Computed values

- zinc-blende CdTe (space group F-43m), As on Te's site next to interstitial H, charge 0, C3v symmetry: HSE06 at r2SCAN's lattice H-As bond distance at the defect in the 64-site cell with one k-point 1.532 Å
- c-BAs, H at an interstitial site complexed with H at an interstitial site, charge 0, C3v symmetry: PBEsol at r2SCAN's lattice (remark: the cell may be too small) H-As bond distance at the defect in the 64-site cell with one k-point 1.533 Å, smallest bond length r(H–B) at the defect centre (64-site cell, one-point Brillouin-zone sampling) 1.206 Å